Calculated properties

With RPBE ΔSCF on r²SCAN+rVV10 geometries, we obtain for a surface Ir atom (bonded to O and 9 Ir, and to I of the adsorbate; 1.1 Å below the adsorbate-free surface's top heavy atom; one of 3 alike) beside intact adsorbed HfI4 on O-covered Ir(111) (0.25 ML, fcc sites, 2×2) (coverage = 0.98/nm2) (remark: its lab check passed, but had no case like this; partly dissociated, with a bond stretched by over 18%; at best metastable, as a reacted form is lower; a bond of the surface opens) an Ir 4f7/2 core-level binding energy (CLBE, Fermi-level reference, aligned to one measured peak) of 60.69 eV and an Ir 4f7/2 relative binding energy (substrate line set to zero) of -0.12 eV.